Calculated properties

r²SCAN on r²SCAN+rVV10 geometries gives a P atom (in ClP; bonded to Cl, and to 2 O of the surface) of the adsorbed product of the step O-H* + O-PCl2* → (O)2PCl* + HCl (earlier: PCl3 binds at O-H and loses Cl as HCl) on OH-terminated amorphous SiO2 (4.1 OH nm⁻²) (coverage = 0.69/nm2) (remark: one small patch, and a learned potential made the glass; the surface is metastable, as it has a lower form; the product may have lower forms) a Bader charge of P (ground state) of 2.09 e, a Bader charge of P (with the core hole, counting its charge) of 1.93 e and an adsorbate's gain of Bader electrons with the core hole (which overstates the charge transfer) of 0.69.
r²SCAN (VASP) gives P on Ag's site at the coherent twin boundary on (111) in Ag [Fm-3m] a Bader charge of P (on the site nearest the fault plane) of -0.5 e, a shortest P-Ag distance (on the site nearest the fault plane) of 2.889 Å, a displacement of P off its site (on the site nearest the fault plane) of 0.00 Å, a Bader charge of P (far from the fault) of -0.5 e, a shortest P-Ag distance (far from the fault) of 2.894 Å and a displacement of P off its site (far from the fault) of 0.00 Å.
r2SCAN predicts that the (In_{Cd}–P_{Te}) defect complex in zinc-blende CdTe [F-43m] (charge 0, atom: P with 1 In at 2.51 Å and 3 Cd at 2.55 Å, part of the defect) has a Bader charge of P (ground state) of -0.80 e.